Calculations on a S substitutional adjacent to O in an interstitial position (S_Ge–O_i) in Ge-I (at the measured lattice, charge +1, spin 1/2, about C1 symmetry, nucleus: Ge with 4 Ge at 2.43 to 2.45 Å, 2.43 Å from the atom with the most spin) with r²SCAN on HSE06 geometries (remark: rough, as it's sensitive to the k-mesh; the isotropic part lacks core polarization) yield an isotropic ⁷³Ge hyperfine constant of -9.26 MHz and a b(⁷³Ge) (hyperfine tensor with A∥ = a + 2b) of -1.40 MHz. Calculations on an Y substitutional on Ge (YGe) in tetragonal GeO2 (charge +1, spin 1, about C2v symmetry, nucleus: Ge with 6 O at 1.88 to 1.92 Å, 4.3 Å from the atom with the most spin, mean of 4 alike) with DD-PBE0 on HSE06 geometries (remark: the isotropic part lacks core polarization) yield an isotropic ⁷³Ge hyperfine constant of 0.60 MHz and a b(⁷³Ge) (hyperfine tensor with A∥ = a + 2b) of -0.06 MHz.